Hf₃Zn (No. 25) | DFT (PBEsol) | lowest optical phonon at the zone centre (negative if imaginary): 53.29 cm⁻¹
cubic double perovskite Ba₂CaMoO₆, +3% biaxial strain in the (001) plane, other dimensions held | DFT (PBE) | lowest optical phonon at the zone centre (negative if imaginary): -96.20 cm⁻¹ | mean electronic relative permittivity: 4.725 | long-wavelength refractive index (mean over directions): 2.174 | birefringence (extraordinary less ordinary index): 0.003
SnSiO₄ (No. 65), -1.5% biaxial strain in the (100) plane | DFT (PBEsol) | lowest optical phonon at the zone centre (negative if imaginary): 125.3 cm⁻¹
RuAl₂ (No. 139), -0.5% uniaxial strain along [100] | DFT (PBEsol) | lowest optical phonon at the zone centre (negative if imaginary): 253.1 cm⁻¹
CuPt-ordered InGaP₂, +1% uniaxial strain along [0001] | DFT (PBEsol) | lowest optical phonon at the zone centre (negative if imaginary): 63.63 cm⁻¹
Al₄AsSb₃ (No. 160), +2% biaxial strain in the (0001) plane | DFT (PBEsol) | lowest optical phonon at the zone centre (negative if imaginary): 42.60 cm⁻¹
cadmoselite (CdSe), +3% uniaxial strain along [0001] | DFT (PBEsol) | lowest optical phonon at the zone centre (negative if imaginary): 35.45 cm⁻¹
FeCo₈Ni (No. 156) | EAM (force field) | lowest optical phonon at the zone centre (negative if imaginary): 40.70 cm⁻¹
Ta3NbS8, sheet, +3% biaxial strain in its plane | DFT (PBEsol) | lowest optical phonon at the zone centre (negative if imaginary): 86.21 cm⁻¹
Pb2ZrTiO6 (I4/m) | MACE-MPA-0 (machine-learned potential) | lowest optical phonon at the zone centre (negative if imaginary): -93.73 cm⁻¹
Hf3CN2 (P2/m) | PET-OMAD-S (machine-learned potential) | lowest optical phonon at the zone centre (negative if imaginary): 108.8 cm⁻¹
half-Heusler YPtBi, -0.8% uniaxial strain along [001] | MACE-MPA-0+D3(BJ) (machine-learned potential) | lowest optical phonon at the zone centre (negative if imaginary): 120.7 cm⁻¹
Co₄B₃ (No. 15) | PET-OMat-S (machine-learned potential) | lowest optical phonon at the zone centre (negative if imaginary): 111.1 cm⁻¹
Ga2SeS (R3m) | PBE+D3(BJ) | lowest optical phonon at the zone centre (negative if imaginary): 62.18 cm⁻¹
zinc-blende InAs, +2.4% biaxial strain in the (111) plane | CHGNet 0.3.0 (machine-learned potential) | lowest optical phonon at the zone centre (negative if imaginary): 113.6 cm⁻¹
ScInN₂ (No. 166), +1.6% biaxial strain in the (0001) plane, other dimensions held | DFT (PBEsol) | lowest optical phonon at the zone centre (negative if imaginary): 121.9 cm⁻¹ | mean electronic relative permittivity: 9.372 | long-wavelength refractive index (mean over directions): 3.061 | birefringence (extraordinary less ordinary index): -0.103
Fe₂SnSi (No. 187) | MACE-MPA-0 (machine-learned potential) | lowest optical phonon at the zone centre (negative if imaginary): 43.97 cm⁻¹
CdSiMoO6 (P312), +2.4% uniaxial strain along [1-100] | DFT (PBEsol) | lowest optical phonon at the zone centre (negative if imaginary): -38.04 cm⁻¹ | mean electronic relative permittivity: 5.476 | long-wavelength refractive index (mean over directions): 2.340
MnFe₂Co (No. 156) | SevenNet-0 (machine-learned potential) | lowest optical phonon at the zone centre (negative if imaginary): 92.52 cm⁻¹
MnFePtNi₉ (No. 38) | PET-OMat-S (machine-learned potential) | lowest optical phonon at the zone centre (negative if imaginary): 87.82 cm⁻¹
AgLaI4 (Pmc21) | PET-MAD-S 1.6 (machine-learned potential) | lowest optical phonon at the zone centre (negative if imaginary): 11.12 cm⁻¹
VFe₃N (No. 123) | DFT (PBEsol) (remark: doubtful) | lowest optical phonon at the zone centre (negative if imaginary): -71.50 cm⁻¹
HgZnTe₂ (No. 115) | Stillinger-Weber (force field) | lowest optical phonon at the zone centre (negative if imaginary): 64.42 cm⁻¹
Mg₄CdCoO₆ (No. 164) | PET-OMat-S (machine-learned potential) | lowest optical phonon at the zone centre (negative if imaginary): 75.71 cm⁻¹